- low-density amorphous InGaZnO4 (5.24 g/cm³), In atom (bonded to 5 O at 2.05 to 2.22 Å), defect-free, quenched sample 1: r²SCAN (remark: such values missed their lab check, which had only other elements; a learned potential made the glass) ¹¹⁵In quadrupole coupling C_Q (eQV_zz/h) -170 MHz, η (EFG) 0.53